DFT results

At the r2SCAN+rVV10 level, the reaction N-H* + Ru(cymene)(chd) → N-Ru(cymene)(chd·H)* (Ru(cymene)(chd) = (1,3-cyclohexadiene)(p-cymene)ruthenium) on NH2/NH-terminated amorphous Si3N4 (4.3 NH2/nm², 4.3 NH/nm²) (1.16 nm² surface unit cell) (remark: this method missed its lab check on barriers; a lower path may exist; crowded by its periodic images; its edge-sharing tetrahedra may be unusually reactive; one patch of a glass that a learned potential made; the slab has a lower form) shows a reaction barrier from the adsorbed state of 1.67 eV and a ΔE‡ relative to the separated reactants of 0.63 eV. At the HSE06-D3(BJ)//r2SCAN+rVV10 level, the reaction SiHCl(g) + H* → SiH2Cl* (insertion in a surface bond) at a surface Si atom on H-covered Si(111) (1.15 nm² cell) (remark: not checked against measurements) shows a reaction barrier with respect to the adsorbed initial state of 0.04 eV, a saddle-point energy relative to the reactant asymptote of -0.82 eV and a reverse barrier height of 1.83 eV.